Computed values

We ran r²SCAN on cleavage through a sheet of Sb on Si sites in the (100) plane of cubic Si (No. 227) (Sb coverage 1.69 atoms nm⁻² or 1 per 4 primitive 1×1 cells, no net cell charge, cleavage through a 1.36 Å interlayer gap, Sb on the relaxed free surface after separation) and found that its Bader charge on Sb is -0.01 e, its shortest Sb-Si interatomic distance is 2.607 Å, its z(Sb) − z(topmost host atom) is 0.32 Å and its Sb site moment, m(Sb) is 0.01 Bohr magnetons. When the Sb_Sc defect in cubic Al₃Sc (No. 221) is calculated with r²SCAN, the Bader charge on Sb is -1.18 e, the Sb site moment, m(Sb) is 0 Bohr magnetons and the shortest Sb-Al interatomic distance is 2.91 Å.